Simulation summary

At the r2SCAN meta-GGA level, vacancy-trapped boron in tungsten in No. 223 (most stable of the nonequivalent W vacancy sites, B neighboring 8 W) shows a minimum B-W distance of 2.33 Å and a B–vacancy distance (vacancy on the nearest ideal W site) of 0.93 Å.

At the HSE06 ΔSCF level, a Si atom (bonded to 1 O at 1.66 Å, 1 Ge at 2.32 Å and 2 Si at 2.32 to 2.61 Å; 1.4 Å from the defect's centre; 0.9 Å into the Si0.5Ge0.5 from the interface) at an O vacancy (charge 0; 0.4 Å into the Si0.5Ge0.5 from the interface) in a stack of SiO2 on Si0.5Ge0.5(001) strained to Si (remark: atoms' shifts narrowly missed their lab check; one small model of the interface; the alloy is an ordered stand-in; the frozen core made Si's shifts 12% too large in test molecules) shows a change in the same atom's Si 2p binding energy on introducing the defect of -0.56 eV.

At the r2SCAN+rVV10//rev-vdW-DF2 level, the reaction HCHO* → CH2* + O* on Mo(110) precovered with 1.1 PhMe per nm² (1.75 nm² cell) (remark: the same calculation in rev-vdW-DF2 missed its lab check on clean surfaces' barriers) shows an activation energy from the adsorbed reactant of 0.45 eV and a reverse reaction barrier with respect to separately adsorbed products of 2.11 eV.

According to PBEsol ΔSCF on HSE06 geometries, a Si atom (bonded to 1 H at 1.47 Å, 2 O at 1.64 to 1.68 Å and 1 N at 1.76 Å; bonded to the added H; 1.7 Å into the amorphous Si4O5N2 from the interface) at an O vacancy with added H (charge 0; spin moment 1 μB; 0.3 Å into the amorphous Si4O5N2 from the interface) in a stack of Si<sub>4</sub>O<sub>5</sub>N<sub>2</sub> on (001) silicon (remark: atoms' shifts narrowly missed their lab check; one small model of the interface; the mean of any spin-split line; the frozen core made Si's shifts 12% too large in test molecules; includes this model's interface dipole) has a Si 2p core-level binding-energy shift ΔE<sub>B</sub> from the average peak position inside the pristine silicon of 3.01 eV.

At the HSE06 hybrid DFT level, Sb on Al's site in rhombohedral LaAlO3 in R-3c (net spin 1 μB at charge +1 and 0 μB at charge 0) (remark: one charge is never the lowest (negative U)) shows a (1+/0) charge transition level above the VBM of 3.83 eV and a (1+/0) charge transition level below the CBM of 1.63 eV.

At the r2SCAN meta-GGA level, (111) cleavage through a layer of substitutional Au on Rh sites in rhodium in No. 225 (Au areal density 4.0 nm⁻², i.e. 1 per 4 in-plane primitive cells, uncharged cell, interlayer spacing 2.19 Å at the cut) (remark: r2SCAN probably overstates the clean faces' magnetism) shows a decohesion energy without relaxation at a separation of 0.25 Å beyond the equilibrium interplanar spacing of 0.391 J/m², a decohesion energy without relaxation at a separation of 0.45 Å beyond the equilibrium interplanar spacing of 0.965 J/m², a decohesion energy without relaxation at a separation of 0.65 Å beyond the equilibrium interplanar spacing of 1.551 J/m², a decohesion energy without relaxation at a separation of 0.9 Å beyond the equilibrium interplanar spacing of 2.186 J/m², a decohesion energy without relaxation at a separation of 1.4 Å beyond the equilibrium interplanar spacing of 3.061 J/m² and a decohesion energy without relaxation at a separation of 2.2 Å beyond the equilibrium interplanar spacing of 3.678 J/m².

According to transition-state theory on r2SCAN+rVV10, the reaction SiH2Cl2(g) → SiH2Cl* + Cl* (dissociative adsorption) at two neighbouring rebonded atoms at a step's foot (bare Si and bare Si) on otherwise H-covered Si(001)-2×1 with rebonded SB steps (4.73 nm² cell) (remark: this method missed its lab check on barriers; a lower path may exist) has a log10 of the gas-surface reaction rate in s⁻¹ per free site at a reactant gas pressure of 1 Torr and 400 °C of 2.4, a log10 of the gas-surface reaction rate in s⁻¹ per free site at a reactant gas pressure of 1 Torr and 600 °C of 2.2, a log10 of the gas-surface reaction rate in s⁻¹ per free site at a reactant gas pressure of 1 Torr and 800 °C of 2.2, a log10 of the gas-surface reaction rate in s⁻¹ per free site at a reactant gas pressure of 1 Torr and 1000 °C of 2.2, a log10[k(400 °C)/s⁻¹], starting from the adsorbed state of 10.7 and a log10[k(600 °C)/s⁻¹], starting from the adsorbed state of 10.9.

At the dielectric-dependent range-separated hybrid r2SCAN level, substitutional Y on the Mo site with an adjacent H adatom in freestanding single-layer 2H-MoS<sub>2</sub> shows a q<sub>max</sub> (stable charge states) of 1 e and a q<sub>min</sub> (stable charge states) of -2 e.

According to rev-vdW-DF2, a stack of 7 MoSe<sub>2</sub> monolayers arranged as AbA BcB CaC AbA BcB CaC AbA (stacking order: bottom → top, anions: uppercase) (remark: not checked against measurements; sensitive to the choice of valence shells) has an E<sub>b</sub> per interface of 22.61 meV Å⁻².

According to rev-vdW-DF2, Rh-substituted hexagonal MoSi<sub>2</sub>(10-11) (one Mo site, 2.4 Å below the Si-terminated surface) (remark: this method missed its lab check on pure metals) has an E<sub>f</sub>(Rh_Mo) with respect to solid Rh and Mo of -0.25 eV and a segregation energy E<sub>seg</sub> with respect to the same type of site at a depth of 4.6 Å (negative if this site is favoured) of -0.61 eV.

According to r2SCAN meta-GGA, a Li dopant on a Ga site neighboring a B dopant on a Ga site in gallium nitride (charge -2, C1 symmetry, local vibrational mode: the highest of 8 found about its light atoms, mainly a stretch of N-B) (remark: further local modes may be missing) has a Δω<sub>harm</sub> (¹¹B→¹⁰B at defect B) of 22.0 1/cm and a harmonic wavenumber shift Δν for ¹⁵N-for-¹⁴N substitution at one nitrogen atom 1.55 Å from the defect's boron of -9.0 1/cm.

At the DFT (PBEsol) level, the band of the O-H stretch of hydrogen-bonded OH bonded to Si (one mode per cell) at the reacting site after the step O-SiMe3* + AlCl3 → O-AlCl2* + SiMe3Cl (earlier: SiMe3(NMe2) binds at O-H and loses NMe2 as HNMe2) on (101) surface of α-cristobalite SiO<sub>2</sub> with 4.9 Q³ silanols/nm² (cell covering 1.6 square nanometres) (remark: such values missed their lab check in r2SCAN+rVV10; the product may have lower forms) shows a harmonic frequency ω of 3411 1/cm.

At the HSE06 hybrid DFT level, interstitial Li in ScAl7N8 in Cm (an ordered alloy) (remark: a lower state may be missing; this method missed its lab check on levels) shows a FWHM at 300 K of the luminescence from hole capture by a centre of charge 0 of 0.70 eV.

According to harmonic transition-state theory on r2SCAN+rVV10//rev-vdW-DF2, the loss of one H atom from adsorbed CH<sub>3</sub>CH<sub>2</sub>I to the Ru(0001) surface, leaving CH<sub>3</sub>CHI* and H*, at a CH<sub>2</sub>CHCHCH<sub>2</sub> precoverage of 2.0 per nm² (1.02 nm² of surface per periodic cell) (remark: the same calculation in rev-vdW-DF2 missed its lab check on clean surfaces' barriers; only an estimate, as no saddle converged; further bonds break past the saddle) has a log10 k<sub>fwd</sub> (s⁻¹) at 200 °C of -0.7, a log10 k<sub>fwd</sub> (s⁻¹) at 300 °C of 1.7 and a log10 k<sub>fwd</sub> (s⁻¹) at 400 °C of 3.4.

At the HSE06 on r2SCAN geometries level, an O atom (bonded to 1 Ga and 2 Zn; 2.85 Å from the defect) (the lower in coupling of 2 such) at interstitial H (charge -1; as H on metal; nearest metals Zn at 1.6 Å, Zn at 1.9 Å, Zn at 2.7 Å, Ga at 2.9 Å and Zn at 3.3 Å) in amorphous In-Ga-Zn oxide (In:Ga:Zn = 1:3:6) (remark: such values missed their lab check; a learned potential made the glass; usually not the lowest form at this charge; includes a lasting rearrangement of the glass; the sign means little, as η is near 1) shows a C_Q (e²qQ/h) of ¹⁷O of -4.44 MHz.

According to HSE06 hybrid DFT, an added Cl atom (bonded to 1 Si at 2.00 Å; 5.1 Å into the amorphous SiO2 from the interface) at a Si dangling bond (backed by three O) with added Cl (charge 0; 5.7 Å into the amorphous SiO2 from the interface) in a stack of crystalline Si(001) with a nitrided SiO<sub>2</sub> overlayer (remark: one small model of the interface) has an IAO partial charge on Cl in the ground state of -0.28 e.

According to r2SCAN+rVV10, a shorted MIM capacitor with a wurtzite Al<sub>0.86</sub>Sc<sub>0.14</sub>N(0001) dielectric and Ni(111) electrodes (single-domain ordered-alloy slab with 8 cation planes, minority cations forming zigzag chains, fcc nickel strained to fit the slab, atomically abrupt interfaces) (remark: the same calculation in HSE06 missed its lab check) has an n-type SBH (polarization away from the interface) of 2.03 eV, an n-type SBH (polarization into the interface) of 2.28 eV, a p-type SBH (polarization away from the interface) of 1.89 eV and a Schottky barrier for holes Φ<sub>Bp</sub> (P toward the contact) of 1.64 eV.

According to PBEsol + non-self-consistent spin-orbit coupling on rescaled r2SCAN geometries, a freestanding 3.11-nm-thick (0001)-oriented thin film of Al<sub>3</sub>Pt<sub>2</sub> in No. 164 ([11-20] transport at 300 K, 30 atomic layers, two Al-terminated surfaces with an as-cut outer Al–Pt interlayer distance of 0.97 Å) (remark: not checked against measurements) has a width-normalized ballistic conductance of 19.0 G₀/nm, an area-normalized ballistic conductance of 0.474 ×10¹⁵ S/m², a per-area ballistic conductance ratio (G/A)/(G/A)_bulk of 0.992 and an electrical conductivity normalized to the bulk value for the same constant relaxation time of 0.928.

At the r2SCAN meta-GGA level, Ge diffusion by exchange with a vacancy in RuTi in No. 221 (replacing titanium, with a titanium-site vacancy as its partner) shows a Bader charge of Ge in the lowest-energy configuration of -0.01 e, a μ(Ge) in the lowest-energy state of 0 Bohr magnetons, a ΔV<sub>rel</sub> (ground state) of -8.3 Å³, a shortest Ge–Ru interatomic distance in the most stable configuration of 2.62 Å and a shortest Ge–Ti interatomic distance in the most stable configuration of 3.01 Å.

At the harmonic transition-state theory on rev-vdW-DF2 level, the reaction IrCp(CO)* → Ir(Cp)* + CO* on Ir(211) (remark: this method missed its lab check on barriers; an adsorbate's ring lies on the surface, and has nearly left its metal) shows a log10 k<sub>fwd</sub> (s⁻¹) at 200 °C of 7.0, a log10 k<sub>fwd</sub> (s⁻¹) at 300 °C of 8.1 and a log10 k<sub>fwd</sub> (s⁻¹) at 400 °C of 8.8.

At the r2SCAN+rVV10 level, a Pd dopant on a Ge site in Ge<sub>4</sub>S<sub>3</sub>Se in No. 2 (ordered alloy, Wyckoff position 2i with 2 S and 1 Se neighbors at an average distance of 2.48 Å) shows a Q<sub>Bader</sub>(Pd), q = 0 of 0.30 e, a Q<sub>Bader</sub>(Pd), q = -1 of 0.16 e and a Q<sub>Bader</sub>(Pd), q = -2 of 0.00 e.

According to HSE06 hybrid DFT, Ga on Al's site next to La on Al's site in alpha-Al2O3 in R-3c (charge -1, spin 1/2, about C1 symmetry, nucleus: O with 3 Al at 1.82 to 1.94 Å, 1 Ga at 2.13 Å and 1 La at 2.80 Å, 2.13 Å from the atom with the most spin) (remark: this charge is never the stable one) has a ¹⁷O A<sub>iso</sub> of -180 MHz, a ¹⁷O anisotropic HFCC A<sub>aniso</sub> (A∥ = A<sub>iso</sub> + 2A_aniso) of -17.2 MHz, an oxygen-17 quadrupole coupling constant (QCC) of 2.37 MHz, a η<sub>EFG</sub> of 0.37, a spin density integrated over the atom's Voronoi cell of 0.121 electrons and a s-orbital spin population in the atom's PAW sphere of 0.019 electrons.

At the DFT-LDA level, ZrO<sub>2</sub> (Pca2₁) doped with Ti at 12.5% of the cation sublattice (film orientation (111), biaxial strain -2%, one Zr<sub>28</sub>Ti<sub>4</sub>O<sub>64</sub> SQS, switching path: uniform, via Pbcm, oxygen through the cation planes) (remark: not checked against measurements) shows a barrier height for polarization switching of 83.7 meV per formula unit, an energy difference between the reversed and initial states at fixed dopant positions of -3.5 meV per formula unit and a spontaneous polarisation along c, taken as half the switched charge of 64.6 μC cm⁻².

At the RPBE on r2SCAN geometries level, an Au dopant on an Al site in Al<sub>3</sub>Ru<sub>2</sub> in No. 139 (most favorable crystallographically distinct site) (remark: not checked against measurements) shows an Au impurity formation energy, referenced to bulk Au and bulk Al of 2.07 eV.

At the HISS level, nitrogen substituting for oxygen near the interface of amorphous Al<sub>2</sub>O<sub>3</sub> on amorphous InGa<sub>3</sub>Zn<sub>2</sub>O<sub>8</sub> (1.2 Å into the amorphous Al2O3 from interface 1, at a site bonded to 2 Al + 1 Ga, Fermi level at the VBM of amorphous InGa3Zn2O8, against N2 molecules and O2 molecules) (remark: one site in one model; includes a wider rearrangement of the stack; not converged with the cell's size; an unsure charge correction; not checked against measurements) shows a defect formation energy E<sub>f</sub> for q = +4 of -3.21 eV.

At the r2SCAN on r2SCAN+rVV10 geometries level, a Hf atom (bonded to 4 Cl and H) of intact adsorbed HfCl4 on Ge(100)-(2×1), with one H on each dimer atom (coverage 0.78 per nm²) shows a ground-state Bader charge of Hf of 2.31 e.

At the HSE06 hybrid DFT level, a W dopant on a Hf site neighboring a Ca dopant on a Hf site in m-hafnium oxide (charge -1, spin 1/2, about C1 symmetry, nucleus: Hf with 7 O at 2.03 to 2.33 Å, 3.4 Å from the atom with the most spin) (remark: hardly checked against measurements for such a metal; the isotropic part lacks core polarization) shows a ¹⁷⁷Hf Fermi contact hyperfine interaction of 6.62 MHz and a ¹⁷⁷Hf anisotropic hyperfine parameter b (A∥ = a + 2b) of 0.77 MHz.

At the r2SCAN+rVV10 with HSE06 band edges level, an Au dopant on an Al site in aluminum antimonide (dopant-favourable growth limit, (Δμ_Au, Δμ_Al) = (-0.42, -0.48) eV with respect to the elements) (remark: not checked against measurements) shows an E<sub>f</sub>(q = 0, E<sub>F</sub> = E<sub>VBM</sub>) of 1.81 eV, an E<sub>f</sub>(q = -1, E<sub>F</sub> = E<sub>VBM</sub>) of 2.41 eV, an E<sub>f</sub>(q = -2, E<sub>F</sub> = E<sub>VBM</sub>) of 3.41 eV and a ΔH<sub>f</sub> (E<sub>F</sub> = E<sub>VBM</sub> + E<sub>g</sub>/2) of 1.53 eV.

According to r2SCAN meta-GGA, an O atom (bonded to 3 In and 1 Zn; 3.89 Å from the defect) at interstitial H (charge -1; as H on metal; nearest metals Zn at 1.7 Å, In at 1.8 Å, In at 2.8 Å, In at 2.8 Å and Ga at 3.4 Å) in amorphous In-Ga-Zn oxide (In:Ga:Zn = 3:1:2) (remark: not checked against measurements; a learned potential made the glass; usually not the lowest form at this charge; without the cell's charged background, about 0.2 eV higher per unit of positive charge; with the core hole its sign may differ) has an initial-state O 1s core-level binding energy shift relative to the O average in the defect-free film of -0.07 eV and an initial-state contribution to the O 1s binding energy shift, referenced to the same atom with no defect present of 0.16 eV.

At the RPBE//r2SCAN+rVV10 level, the reaction OH(surface) + 1/2 F2(g) → F(surface) + 1/2 O2(g) + 1/2 H2(g) on hydroxylated monoclinic ZrO<sub>2</sub>(001), with 7.5 bridging OH per nm², after replacing 5.6 OH per nm² by F (simulation cell with a 1.07 nm² cross-section parallel to the surface) (remark: not checked against measurements) shows an avg. reaction energy, zero to current coverage of -0.87 eV.

According to PBE0-D3(BJ)//ωB97X-D3(BJ), GaF<sub>3</sub> + CH<sub>3</sub>SH → Ga(CH<sub>3</sub>S)F<sub>2</sub> + HF (gas-phase protonolysis) has a H(products) − H(reactants) at 298 K of -23.9 kJ mol⁻¹.

According to r2SCAN ΔSCF, Te on As's site next to a vacancy of As in CuAu-I ordered InGaAs2 in P-4m2 (In and Ga in alternate (001) planes (the real alloy is mostly random), charge +2, atom: In with 2 As at 2.70 to 2.76 Å, 1 Te at 2.93 Å and 1 In at 3.05 Å, 1.9 Å from the defect) (remark: such values missed their lab check, which had only other elements; one k-point can split like atoms by about 0.3 eV) has a change in indium 3d binding energy from its perfect-crystal value of 0.53 eV, an initial-state contribution to the In 3d core-level shift relative to the perfect crystal of 0.63 eV and a screening contribution to the In 3d binding-energy shift with respect to the pristine crystal of -0.10 eV.